Relaxed structures from a DFT study of these cases:
- tetraisopropoxohafnium adsorbed on a full inhibitor layer of acetic acid (bound by AcOH + OH* → C2H3O2* + H2O; 6.7 per nm²) on amorphous HfO2 with 6.7 OH per nm²
- the reaction [C2H3O2]* + Hf(OiPr)4 → OiPr* + [C2H3O2]Hf(OiPr)3* (Hf(OiPr)4 = tetraisopropoxohafnium) at a full inhibitor layer of acetic acid (bound by AcOH + OH* → C2H3O2* + H2O; 6.7 per nm²) on amorphous HfO2 with 6.7 OH per nm²
- tetraisopropoxohafnium adsorbed on a full inhibitor layer of acetic acid (bound by AcOH + OH* → C2H3O2* + H2O; 6.7 per nm²), less one molecule per cell, on amorphous HfO2 with 6.7 OH per nm²
- the reaction O-H* + Hf(OiPr)4 → O-Hf(OiPr)3* + iPrOH (Hf(OiPr)4 = tetraisopropoxohafnium) at a full inhibitor layer of acetic acid (bound by AcOH + OH* → C2H3O2* + H2O; 6.7 per nm²), less one molecule per cell, on amorphous HfO2 with 6.7 OH per nm²
- the reaction [C2H3O2]* + Hf(OiPr)4 → OiPr* + [C2H3O2]Hf(OiPr)3* (Hf(OiPr)4 = tetraisopropoxohafnium) at a full inhibitor layer of acetic acid (bound by AcOH + OH* → C2H3O2* + H2O; 6.7 per nm²), less one molecule per cell, on amorphous HfO2 with 6.7 OH per nm²

They can include metastable forms and reference structures, such as a clean host or a free molecule. Learned potentials proposed many of the starting structures, and made any amorphous part.

A slab (C16H30Hf28O71), relaxed in r2SCAN+rVV10 with the first 49 atoms held:
145
Lattice="11.0452 0 0 -0.3012 10.8186 0 0 0 30" pbc="T T F"
H 3.936 6.808 6
O 4.147 7.473 6.655
H 0.503 1.544 7.021
H 2.618 3.776 7.005
O 1.034 0.885 7.479
O 1.971 3.436 7.627
H 6.892 8.544 7.691
O 1.544 9.102 7.87
O 9.528 8.735 8.066
Hf 3.057 7.979 8.209
H 4.377 10.627 8.22
O 2.018 6.307 8.3
O 4.565 9.685 8.312
O 6.901 8.257 8.61
Hf -0.088 9.996 8.559
O 10.165 4.413 8.75
Hf 2.333 1.742 8.914
O 4.261 1.958 8.916
Hf 1.026 4.792 8.981
H 6.879 6.044 8.958
O 9.872 0.572 9.287
O 6.962 5.309 9.578
O 7.571 2.533 9.751
Hf 8.725 8.243 9.782
O 1.72 0.124 9.932
Hf 5.617 9.168 10.042
O 1.548 3.061 10.13
Hf 8.717 4.309 10.109
O 3.958 7.954 10.117
Hf 5.618 2.347 10.356
O 9.403 6.454 10.389
O 10.53 9.066 10.431
O 5.564 0.263 10.567
Hf 8.797 1.012 10.78
O 7.66 9.826 10.836
O 0.983 5.385 10.872
O 5.046 4.194 10.951
O 6.887 7.56 10.973
O 9.74 2.813 11.216
Hf 6.206 5.764 11.69
O 1.466 8.172 11.661
Hf 0.733 10.249 11.7
Hf -0.152 6.857 11.828
Hf 0.517 3.438 11.92
O 7.726 4.499 11.956
O 4.279 2.079 12.061
O 6.846 1.814 12.203
Hf 3.387 7.977 12.179
O 5.192 9.052 12.168
O 9.961 0.152 12.216
O 0.984 1.479 12.329
O 4.172 6.11 12.334
O 10.29 5.018 12.561
O 2.806 10.175 12.561
Hf 5.178 0.302 12.675
Hf 4.021 4.003 12.71
O 9.406 8.078 12.8
Hf 7.4 8.686 12.768
O 2.121 3.849 13.305
O 6.77 6.826 13.447
O 6.679 10.451 13.512
Hf 7.378 3.12 13.655
O 5.639 4.107 13.741
O 0.416 9.862 13.705
Hf 10.681 1.027 13.926
O 0.451 6.804 13.886
O 10.905 3.088 14.179
O 3.038 8.145 14.222
O 8.752 1.688 14.264
O 4.282 0.452 14.549
Hf 10.248 5.093 14.526
Hf 2.223 10.067 14.656
O 8.262 4.666 14.752
Hf 10.148 8.593 14.893
O 7.936 8.711 14.861
O 1.485 1.127 15.049
Hf 7.885 0.083 15.25
Hf 1.725 3.124 15.222
O 6.505 1.806 15.299
O 3.503 5.507 15.268
Hf 1.937 6.809 15.323
O 9.6 10.537 15.292
Hf 7.433 6.655 15.363
O 9.459 6.724 15.439
O 0.855 4.965 15.718
O 1.027 8.592 15.823
O 3.645 2.943 15.952
O 5.619 7.754 15.993
O 5.746 9.973 16.132
Hf 4.868 1.327 16.3
O 6.275 5.176 16.525
C 5.481 8.823 16.64
O 3.006 10.482 16.691
H 8.376 3.079 16.8
Hf 4.016 4.841 17.021
O 9.636 8.688 17.131
C 6.607 4.143 17.217
O 1.014 2.753 17.272
O 8.127 0.451 17.378
O 2.545 6.578 17.369
O 7.829 7.376 17.369
C 8.011 3.797 17.539
H 8.633 4.69 17.529
O 5.633 3.407 17.561
H 0.419 10.649 17.625
C 2.789 0.218 17.758
C 8.764 8.112 17.821
H 0.332 5.421 18.032
H -0.096 7.114 17.955
O 6.067 0.938 18.085
C 5.033 8.748 18.058
O 3.403 1.199 18.21
H 4.163 8.105 18.167
C 7.287 0.717 18.288
C 1.547 3.234 18.3
O 2.562 3.999 18.269
C 1.238 10.491 18.333
H 8.038 3.352 18.528
C 0.462 6.376 18.536
C 1.887 6.832 18.523
H 1.337 9.414 18.459
H 4.851 9.723 18.496
H 5.845 8.245 18.592
O 4.712 5.729 18.73
H 1.319 0.152 19.282
C 8.784 8.279 19.316
O 2.398 7.435 19.434
O 6.764 5.324 19.501
H 0.065 2.347 19.566
C 0.977 2.932 19.649
C 5.636 5.78 19.646
H 0.079 6.362 19.554
H 9.7 8.762 19.649
H 7.928 8.889 19.609
C 7.761 0.791 19.711
H 8.823 0.576 19.788
H 8.649 7.304 19.787
H 7.539 1.785 20.104
H 1.73 2.386 20.22
H 0.786 3.867 20.176
H 7.186 0.088 20.317
H 4.534 7.278 20.719
C 5.203 6.445 20.926
H 4.631 5.72 21.509
H 6.07 6.75 21.507

A slab (C16H30Hf28O71), relaxed in r2SCAN+rVV10 with the first 49 atoms held:
145
Lattice="11.0452 0 0 -0.3012 10.8186 0 0 0 30" pbc="T T F"
H 3.936 6.808 6
O 4.147 7.473 6.655
H 0.503 1.544 7.021
H 2.618 3.776 7.005
O 1.034 0.885 7.479
O 1.971 3.436 7.627
H 6.892 8.544 7.691
O 1.544 9.102 7.87
O 9.528 8.735 8.066
Hf 3.057 7.979 8.209
H 4.377 10.627 8.22
O 2.018 6.307 8.3
O 4.565 9.685 8.312
O 6.901 8.257 8.61
Hf -0.088 9.996 8.559
O 10.165 4.413 8.75
Hf 2.333 1.742 8.914
O 4.261 1.958 8.916
Hf 1.026 4.792 8.981
H 6.879 6.044 8.958
O 9.872 0.572 9.287
O 6.962 5.309 9.578
O 7.571 2.533 9.751
Hf 8.725 8.243 9.782
O 1.72 0.124 9.932
Hf 5.617 9.168 10.042
O 1.548 3.061 10.13
Hf 8.717 4.309 10.109
O 3.958 7.954 10.117
Hf 5.618 2.347 10.356
O 9.403 6.454 10.389
O 10.53 9.066 10.431
O 5.564 0.263 10.567
Hf 8.797 1.012 10.78
O 7.66 9.826 10.836
O 0.983 5.385 10.872
O 5.046 4.194 10.951
O 6.887 7.56 10.973
O 9.74 2.813 11.216
Hf 6.206 5.764 11.69
O 1.466 8.172 11.661
Hf 0.733 10.249 11.7
Hf -0.152 6.857 11.828
Hf 0.517 3.438 11.92
O 7.726 4.499 11.956
O 4.279 2.079 12.061
O 6.846 1.814 12.203
Hf 3.387 7.977 12.179
O 5.192 9.052 12.168
O 9.962 0.152 12.215
O 0.984 1.479 12.33
O 4.172 6.11 12.335
O 10.29 5.017 12.56
O 2.805 10.176 12.561
Hf 5.179 0.303 12.675
Hf 4.021 4.004 12.71
O 9.406 8.079 12.8
Hf 7.4 8.686 12.769
O 2.122 3.85 13.306
O 6.77 6.826 13.447
O 6.679 10.451 13.513
Hf 7.377 3.119 13.658
O 5.639 4.108 13.741
O 0.415 9.861 13.705
Hf 10.681 1.026 13.926
O 0.451 6.803 13.885
O 10.904 3.088 14.178
O 3.037 8.144 14.221
O 8.752 1.688 14.264
Hf 10.248 5.092 14.526
O 4.283 0.451 14.55
Hf 2.223 10.066 14.655
O 8.262 4.665 14.753
Hf 10.148 8.593 14.894
O 7.937 8.712 14.862
O 1.486 1.127 15.049
Hf 1.725 3.124 15.221
Hf 7.886 0.084 15.251
O 6.503 1.809 15.301
O 3.502 5.506 15.27
Hf 1.938 6.807 15.323
O 9.601 10.537 15.292
Hf 7.432 6.655 15.363
O 9.459 6.724 15.438
O 0.855 4.964 15.719
O 1.026 8.59 15.823
O 3.644 2.941 15.958
O 5.622 7.757 15.989
O 5.749 9.976 16.135
Hf 4.867 1.325 16.302
O 6.27 5.177 16.52
C 5.485 8.823 16.641
O 3.007 10.478 16.688
H 8.378 3.087 16.831
Hf 4.009 4.843 17.027
O 9.635 8.687 17.132
C 6.603 4.15 17.221
O 1.011 2.751 17.266
O 8.131 0.461 17.376
O 2.546 6.581 17.369
O 7.83 7.371 17.37
H 8.625 4.712 17.53
O 5.631 3.416 17.574
C 8.007 3.816 17.554
H 0.7 0.037 17.681
C 2.788 0.21 17.756
C 8.762 8.111 17.822
H 0.337 5.435 18.043
H -0.088 7.129 17.972
O 6.072 0.945 18.085
C 5.04 8.744 18.06
O 3.403 1.185 18.216
H 4.155 8.121 18.163
C 7.292 0.727 18.287
C 1.545 3.223 18.299
O 2.554 3.995 18.274
H 1.204 9.415 18.252
C 1.221 10.499 18.312
C 0.472 6.388 18.549
C 1.898 6.839 18.529
H 4.88 9.719 18.506
H 8.032 3.39 18.552
H 5.838 8.213 18.586
O 4.707 5.732 18.725
H 1.384 0.028 19.332
C 8.778 8.284 19.317
O 2.418 7.439 19.436
O 6.738 5.335 19.549
H 0.105 2.257 19.553
C 0.972 2.905 19.643
H 0.093 6.372 19.568
H 7.908 8.877 19.607
C 7.767 0.802 19.709
C 5.592 5.744 19.682
H 9.683 8.784 19.65
H 8.829 0.586 19.785
H 8.66 7.309 19.792
H 7.547 1.797 20.101
H 0.698 3.836 20.142
H 1.746 2.429 20.246
H 7.193 0.101 20.316
H 4.722 7.344 20.79
C 5.086 6.331 20.972
H 4.218 5.762 21.31
H 5.864 6.324 21.731

A slab (C26H56Hf29O74), relaxed in r2SCAN+rVV10 with the first 49 atoms held:
185
Lattice="11.0452 0 0 -0.3012 10.8186 0 0 0 35" pbc="T T F"
H 3.936 6.808 6
O 4.147 7.473 6.655
H 0.503 1.544 7.021
H 2.618 3.776 7.005
O 1.034 0.885 7.479
O 1.971 3.436 7.627
H 6.892 8.544 7.691
O 1.544 9.102 7.87
O 9.528 8.735 8.066
Hf 3.057 7.979 8.209
H 4.377 10.627 8.22
O 2.018 6.307 8.3
O 4.565 9.685 8.311
O 6.901 8.257 8.61
Hf -0.088 9.996 8.559
O 10.165 4.413 8.75
Hf 2.333 1.742 8.914
O 4.261 1.958 8.916
Hf 1.026 4.792 8.981
H 6.879 6.044 8.958
O 9.872 0.572 9.287
O 6.962 5.309 9.578
O 7.571 2.533 9.751
Hf 8.725 8.243 9.782
O 1.72 0.124 9.932
Hf 5.617 9.168 10.042
O 1.548 3.061 10.13
Hf 8.717 4.309 10.109
O 3.958 7.954 10.117
Hf 5.618 2.347 10.356
O 9.403 6.454 10.389
O 10.53 9.066 10.431
O 5.564 0.263 10.567
Hf 8.797 1.012 10.78
O 7.66 9.826 10.836
O 0.983 5.385 10.872
O 5.046 4.194 10.951
O 6.887 7.56 10.973
O 9.74 2.813 11.216
Hf 6.206 5.764 11.69
O 1.466 8.172 11.661
Hf 0.733 10.249 11.7
Hf -0.152 6.857 11.828
Hf 0.517 3.438 11.92
O 7.726 4.499 11.956
O 4.279 2.079 12.061
O 6.846 1.814 12.203
Hf 3.387 7.977 12.179
O 5.192 9.052 12.168
O 9.976 0.18 12.217
O 1.001 1.498 12.333
O 4.169 6.111 12.333
O 2.796 10.158 12.545
O 10.299 5.012 12.573
Hf 5.202 0.303 12.662
Hf 4.011 4 12.673
O 9.395 8.096 12.781
Hf 7.391 8.684 12.78
O 2.137 3.889 13.338
O 6.755 6.828 13.463
O 6.68 10.458 13.511
Hf 7.344 3.113 13.694
O 5.604 4.141 13.73
O 0.398 9.898 13.686
Hf 10.722 1.05 13.939
O 0.43 6.818 13.898
O 8.776 1.705 14.223
O -0.085 3.096 14.232
O 3.003 8.1 14.231
O 4.294 0.368 14.528
Hf 10.23 5.08 14.542
Hf 2.205 10.043 14.628
O 8.256 4.625 14.792
Hf 10.114 8.604 14.859
O 7.928 8.751 14.867
O 1.562 1.174 15.051
Hf 7.93 0.121 15.224
O 6.467 1.816 15.226
Hf 1.774 3.19 15.27
O 9.63 10.56 15.31
Hf 7.399 6.592 15.38
O 9.41 6.731 15.358
Hf 1.849 6.845 15.398
O 3.381 5.518 15.497
O 0.808 5.001 15.763
O 0.982 8.676 15.756
O 3.786 2.898 16.039
O 5.667 7.884 16.056
O 5.819 10.09 16.243
Hf 4.888 1.199 16.252
O 6.228 5.192 16.489
O 3.033 10.347 16.685
C 5.708 8.903 16.757
Hf 4.307 4.702 16.988
O 9.709 8.561 17.138
H 6.849 4.779 17.176
O 8.199 0.737 17.271
O 1.11 2.783 17.285
O 7.92 7.226 17.386
O 1.938 7.059 17.569
C 2.809 0.132 17.72
H 0.731 0.289 17.717
C 8.971 7.812 17.812
O 6.184 1.371 18.002
H 0.989 9.475 17.997
O 3.468 1.081 18.184
C 7.423 1.18 18.162
O 2.563 4.182 18.219
O 3.965 6.407 18.217
C 1.19 10.517 18.242
C 1.568 3.412 18.278
C 5.663 8.864 18.253
C 2.841 6.949 18.434
O 7.494 4.332 18.565
H 5.674 7.849 18.627
H 4.771 9.394 18.595
H 6.523 9.422 18.628
O 5.299 3.995 18.756
C 6.461 4.241 19.249
C 9.313 7.538 19.252
H 1.117 10.728 19.311
H 8.746 2.285 19.38
H 9.473 6.462 19.357
C 8.042 1.46 19.499
C 0.854 3.263 19.587
H -0.006 3.941 19.577
H 10.197 8.087 19.571
H 0.471 2.249 19.693
H 8.609 0.583 19.817
C 2.557 7.464 19.811
H 2.059 8.433 19.765
H 8.458 7.786 19.886
H 7.295 1.725 20.243
H 3.736 10.283 20.186
H 1.857 6.768 20.283
H 1.504 3.528 20.418
H 3.458 7.514 20.417
H 4.815 1.73 20.484
C 6.51 4.47 20.737
H 6.098 5.465 20.93
H 9.325 9.817 20.907
H 6.125 10.467 20.883
H 3.184 1.613 21.128
H 7.532 4.433 21.108
C 3.99 10.586 21.21
C 4.214 1.282 21.278
H 5.874 3.756 21.26
H 5.396 8.968 21.486
C 5.371 10.058 21.558
H 2.985 5.238 21.704
H 0.392 5.537 21.768
H 10.335 1.125 21.97
O -0.025 9.48 21.968
C 9.651 9.817 21.956
O 3.044 10.003 22.076
H 4.561 1.637 22.253
H 9.047 7.775 22.297
C 9.752 0.391 22.531
H 8.7 0.682 22.491
H 5.627 10.342 22.582
C 8.859 8.765 22.715
H 7.787 8.966 22.666
C 2.97 5.134 22.791
C 0.453 5.343 22.842
H 2.931 4.068 23.031
H 0.357 4.266 23.004
Hf 1.59 9.141 22.972
H 3.9 5.544 23.188
O 1.876 7.242 23.159
H 10.659 5.843 23.328
C 1.774 5.859 23.393
H 10.078 0.411 23.574
H 9.163 8.761 23.767
H 2.903 1.403 24.193
H 1.163 1.722 24.293
H 1.785 5.701 24.482
O 1.374 9.936 24.711
C 2.057 1.484 24.878
C 1.853 0.176 25.628
H 2.245 2.309 25.569
H 10.794 0.451 26.003
H 2.454 10.779 26.217
C 0.659 0.231 26.566
H 0.227 10.092 27.07
H 0.794 1.008 27.32

A slab (C26H56Hf29O74), relaxed in r2SCAN+rVV10 with the first 49 atoms held:
185
Lattice="11.0452 0 0 -0.3012 10.8186 0 0 0 35" pbc="T T F"
H 3.936 6.808 6
O 4.147 7.473 6.655
H 0.503 1.544 7.021
H 2.618 3.776 7.005
O 1.034 0.885 7.479
O 1.971 3.436 7.627
H 6.892 8.544 7.691
O 1.544 9.102 7.869
O 9.528 8.735 8.066
Hf 3.057 7.979 8.209
H 4.377 10.627 8.22
O 2.018 6.307 8.3
O 4.565 9.685 8.311
O 6.901 8.257 8.61
Hf -0.088 9.996 8.559
O 10.165 4.413 8.75
Hf 2.333 1.742 8.914
O 4.261 1.958 8.916
Hf 1.026 4.792 8.981
H 6.879 6.044 8.958
O 9.872 0.572 9.287
O 6.962 5.309 9.578
O 7.571 2.533 9.751
Hf 8.725 8.243 9.782
O 1.72 0.124 9.932
Hf 5.617 9.168 10.042
O 1.548 3.061 10.13
Hf 8.717 4.309 10.109
O 3.958 7.954 10.117
Hf 5.618 2.347 10.356
O 9.403 6.454 10.389
O 10.53 9.066 10.431
O 5.564 0.263 10.567
Hf 8.797 1.012 10.78
O 7.66 9.826 10.836
O 0.983 5.385 10.872
O 5.046 4.194 10.951
O 6.887 7.56 10.973
O 9.74 2.813 11.216
Hf 6.206 5.764 11.69
O 1.466 8.172 11.661
Hf 0.733 10.249 11.7
Hf -0.152 6.857 11.828
Hf 0.517 3.438 11.92
O 7.726 4.499 11.956
O 4.279 2.079 12.061
O 6.846 1.814 12.203
Hf 3.387 7.977 12.179
O 5.192 9.052 12.168
O 9.981 0.182 12.212
O 1.004 1.502 12.328
O 4.171 6.109 12.332
O 2.792 10.154 12.541
O 10.296 5.014 12.579
Hf 5.213 0.307 12.66
Hf 4.014 3.998 12.678
O 9.393 8.088 12.782
Hf 7.394 8.675 12.781
O 2.142 3.893 13.344
O 6.758 6.823 13.478
O 6.692 10.452 13.503
Hf 7.344 3.119 13.685
O 0.397 9.896 13.685
O 5.6 4.155 13.751
Hf 10.729 1.056 13.934
O 0.415 6.821 13.91
O 8.783 1.721 14.207
O -0.083 3.101 14.232
O 2.996 8.089 14.229
O 4.303 0.339 14.516
Hf 10.209 5.083 14.549
Hf 2.206 10.041 14.623
O 8.229 4.635 14.821
Hf 10.117 8.606 14.865
O 7.933 8.752 14.866
O 1.576 1.18 15.033
O 6.45 1.803 15.14
Hf 7.933 0.132 15.206
Hf 1.768 3.201 15.275
O 9.627 10.568 15.291
Hf 7.394 6.616 15.407
O 9.408 6.733 15.398
Hf 1.837 6.842 15.401
O 3.37 5.516 15.544
O 0.79 4.99 15.761
O 0.993 8.679 15.764
O 3.793 2.902 16.047
O 5.639 7.963 16.018
Hf 4.891 1.208 16.224
O 5.87 10.153 16.324
O 6.231 5.328 16.692
O 3.051 10.356 16.667
C 5.656 8.945 16.766
Hf 4.302 4.692 17.024
O 9.716 8.673 17.104
O 8.236 0.951 17.193
O 1.075 2.688 17.285
O 7.886 7.401 17.369
H 6.593 5.451 17.644
O 1.796 6.984 17.577
H 0.808 0.132 17.794
C 2.891 0.099 17.752
O 6.24 1.725 17.821
C 8.859 8.096 17.806
C 7.503 1.688 17.907
H 1.171 9.382 18.148
O 3.582 1.032 18.209
O 2.519 4.13 18.152
O 3.835 6.39 18.237
C 5.43 8.847 18.242
C 1.611 3.261 18.271
C 1.315 10.445 18.338
H 4.356 8.922 18.419
H 8.2 3.593 18.465
C 2.658 6.798 18.469
H 5.775 7.89 18.623
H 5.912 9.687 18.742
C 8.173 2.587 18.895
O 5.103 4.104 18.971
H 9.192 2.257 19.08
O 6.802 5.526 19.212
C 8.931 8.259 19.302
H 1.254 10.709 19.394
H 9.922 8.591 19.608
H 8.209 9.027 19.594
H 0.402 2.14 19.652
C 1.167 2.911 19.657
C 5.94 4.76 19.682
H 7.598 2.649 19.818
H 8.635 7.332 19.792
C 2.29 7.108 19.889
H 1.211 7.203 19.996
H 2.041 2.556 20.21
H 0.801 3.808 20.159
H 2.754 8.058 20.173
H 3.837 10.129 20.153
H 5.023 1.591 20.297
H 6.331 0.426 20.522
H 2.686 6.335 20.548
H 9.53 0.432 20.61
C 5.409 0.818 20.962
C 4.091 10.525 21.144
C 5.835 4.603 21.177
H 5.383 3.649 21.442
H 5.478 8.912 21.537
H 6.81 4.722 21.648
H 5.186 5.399 21.551
O 3.21 0.234 21.698
C 9.743 0.487 21.689
H 9.889 2.646 21.691
O 0.086 0.294 21.855
H 5.655 1.252 21.936
H 8.993 9.218 22.012
C 4.62 9.396 22.012
H 8.272 2.028 22.077
H 2.907 4.092 22.092
C 9.342 1.857 22.212
H 3.846 8.643 22.178
H 7.608 10.3 22.237
C 8.684 10.192 22.392
H 1.326 4.66 22.664
Hf 1.717 0.502 22.87
H 1.398 7.683 22.878
C 2.359 4.469 22.961
H 4.931 9.781 22.988
H 9.573 1.927 23.279
H 2.809 5.415 23.272
H 10.8 8.231 23.259
H 8.882 10.226 23.467
O 1.798 2.251 23.674
H 4.42 2.793 23.684
C 0.664 7.798 23.682
C 2.412 3.45 24.088
H 0.428 6.806 24.075
O 1.468 9.985 24.254
C 3.84 3.17 24.531
H 3.263 8.022 24.569
C 1.229 8.697 24.771
H 1.842 3.835 24.946
H 4.322 4.077 24.903
H 3.852 2.418 25.322
C 2.517 8.144 25.359
H 0.482 8.794 25.574
H 2.344 7.173 25.831
H 2.918 8.83 26.107

A slab (C26H56Hf29O74), relaxed in r2SCAN+rVV10 with the first 49 atoms held:
185
Lattice="11.0452 0 0 -0.3012 10.8186 0 0 0 35" pbc="T T F"
H 3.936 6.808 6
O 4.147 7.473 6.655
H 0.503 1.544 7.021
H 2.618 3.776 7.005
O 1.034 0.885 7.479
O 1.971 3.436 7.627
H 6.892 8.544 7.691
O 1.544 9.102 7.87
O 9.528 8.735 8.066
Hf 3.057 7.979 8.209
H 4.377 10.627 8.22
O 2.018 6.307 8.3
O 4.565 9.685 8.311
O 6.901 8.257 8.61
Hf -0.088 9.996 8.559
O 10.165 4.413 8.75
Hf 2.333 1.742 8.914
O 4.261 1.958 8.916
Hf 1.026 4.792 8.981
H 6.879 6.044 8.958
O 9.872 0.572 9.287
O 6.962 5.309 9.578
O 7.571 2.533 9.751
Hf 8.725 8.243 9.782
O 1.72 0.124 9.932
Hf 5.617 9.168 10.042
O 1.548 3.061 10.13
Hf 8.717 4.309 10.109
O 3.958 7.954 10.117
Hf 5.618 2.347 10.356
O 9.403 6.454 10.389
O 10.53 9.066 10.431
O 5.564 0.263 10.567
Hf 8.797 1.012 10.78
O 7.66 9.826 10.836
O 0.983 5.385 10.872
O 5.046 4.194 10.951
O 6.887 7.56 10.973
O 9.74 2.813 11.216
Hf 6.206 5.764 11.69
O 1.466 8.172 11.661
Hf 0.733 10.249 11.7
Hf -0.152 6.857 11.828
Hf 0.517 3.438 11.92
O 7.726 4.499 11.956
O 4.279 2.079 12.061
O 6.846 1.814 12.203
Hf 3.387 7.977 12.179
O 5.192 9.052 12.168
O 9.974 0.18 12.217
O 1.001 1.498 12.334
O 4.168 6.111 12.333
O 2.796 10.159 12.545
O 10.299 5.012 12.573
Hf 5.201 0.303 12.661
Hf 4.01 4 12.673
O 9.396 8.095 12.783
Hf 7.391 8.684 12.78
O 2.137 3.888 13.34
O 6.756 6.828 13.463
O 6.679 10.458 13.511
Hf 7.345 3.116 13.693
O 5.605 4.141 13.728
O 0.397 9.898 13.686
Hf 10.718 1.049 13.938
O 0.432 6.817 13.897
O 8.774 1.705 14.223
O 10.958 3.095 14.232
O 3.003 8.105 14.231
O 4.291 0.373 14.527
Hf 10.234 5.081 14.542
Hf 2.205 10.043 14.628
O 8.259 4.627 14.791
Hf 10.114 8.605 14.861
O 7.928 8.75 14.869
O 1.557 1.171 15.054
Hf 7.927 0.122 15.223
O 6.467 1.82 15.231
Hf 1.77 3.182 15.269
O 9.627 10.56 15.31
Hf 7.402 6.594 15.381
O 9.414 6.731 15.362
Hf 1.851 6.847 15.397
O 3.394 5.539 15.496
O 0.815 5 15.761
O 0.982 8.676 15.757
O 3.783 2.904 16.031
O 5.672 7.88 16.061
O 5.813 10.087 16.233
Hf 4.885 1.204 16.251
O 6.229 5.189 16.48
O 3.031 10.349 16.685
C 5.707 8.904 16.755
Hf 4.307 4.708 16.982
H 6.855 4.742 17.14
O 9.705 8.564 17.139
O 8.192 0.723 17.274
O 1.109 2.785 17.287
O 7.926 7.218 17.394
O 1.942 7.057 17.569
C 2.804 0.136 17.718
H 0.724 0.283 17.716
C 8.976 7.806 17.814
O 6.175 1.344 18.009
H 0.99 9.473 18
O 3.459 1.089 18.179
C 7.413 1.148 18.17
O 2.567 4.184 18.217
O 3.968 6.405 18.225
C 1.187 10.516 18.243
C 1.57 3.416 18.278
C 5.666 8.872 18.251
C 2.842 6.947 18.437
O 7.511 4.244 18.51
H 5.644 7.859 18.63
H 4.799 9.44 18.598
H 6.552 9.397 18.617
O 5.31 3.975 18.734
C 6.487 4.178 19.21
C 9.341 7.521 19.248
H 9.585 6.457 19.317
H 1.114 10.73 19.31
H 8.761 2.188 19.418
C 8.025 1.389 19.518
C 0.856 3.272 19.588
H -0.026 3.921 19.561
H 10.187 8.12 19.579
H 0.503 2.248 19.708
H 8.555 0.488 19.829
C 2.554 7.451 19.816
H 1.944 8.354 19.787
H 8.474 7.683 19.893
H 3.666 10.237 20.195
H 7.279 1.669 20.257
H 1.972 6.677 20.324
H 1.494 3.567 20.417
H 3.469 7.609 20.383
H 4.8 1.673 20.469
C 6.567 4.389 20.7
H 6.222 5.408 20.904
H 9.28 9.772 20.939
H 6.068 10.391 20.869
H 3.168 1.595 21.116
H 7.59 4.288 21.056
H 5.895 3.712 21.226
C 3.937 10.546 21.213
C 4.191 1.244 21.268
H 5.323 8.908 21.489
C 5.313 9.999 21.552
H 2.947 5.222 21.77
H 0.372 5.552 21.793
H 10.332 1.106 21.911
O -0.076 9.439 22.008
C 9.609 9.806 21.986
O 2.991 9.99 22.095
H 4.546 1.601 22.239
H 8.957 7.794 22.401
C 9.744 0.406 22.508
H 8.696 0.715 22.472
H 5.58 10.287 22.572
H 7.73 9.03 22.738
C 8.797 8.802 22.787
C 2.922 5.123 22.858
C 0.408 5.357 22.868
H 0.293 4.282 23.029
Hf 1.546 9.133 23.013
H 2.877 4.058 23.101
O 1.845 7.24 23.223
H 3.851 5.532 23.26
H 10.611 5.87 23.336
C 1.725 5.856 23.445
H 10.087 0.46 23.545
H 9.108 8.825 23.835
H 2.967 1.374 24.226
H 1.235 1.748 24.226
H 1.717 5.69 24.532
O 1.334 9.967 24.735
C 2.09 1.502 24.863
H 2.269 2.34 25.54
C 1.803 0.222 25.634
H 10.745 0.602 25.9
H 2.366 10.809 26.272
C 0.569 0.347 26.51
H 0.067 10.225 27.023
H 0.705 1.131 27.259
